Simulation summary

CsHg2PuCl8 (space group P-1) | r2SCAN+rVV10 | energy above the ground-state hull 86 meV atom⁻¹ | E_coh 2.97 eV/atom | theoretical density 4.82 g/cm^3 | ΔHf (incl. SOC) -1.584 eV/atom
VNiPd2 (space group I4/mmm) | r²SCAN | elastic constant C11 266 GPa | elastic constant C12 163 GPa | elastic constant C13 155 GPa | elastic constant C33 268 GPa | elastic constant C44 120 GPa | elastic constant C66 146 GPa